formula	method	remark	reaction energy with each species adsorbed separately [eV]
surface reaction CH$_2$CHCHCH$_2$_ads → CH$_2$CHCHCH_ads + H_ads on single-crystal Ru(10$\bar{1}$5)	RPBE//rev-vdW-DF2	not checked against measurements	0.67
surface reaction CH$_3$N_ads → CH$_3$_ads + N_ads on single-crystal Mo(110)	r2SCAN+rVV10//rev-vdW-DF2	not checked against measurements	-0.64